compound	space group	system	method	remark	calculated direct gap E_g,dir [eV]
BiAs5S2Te7	Cm	-	HSE06+D3(BJ)	doubtful	0.701
AgNCO	P21/m	at 1.5 GPa	GW (G₀W₀@PBE)	-	4.960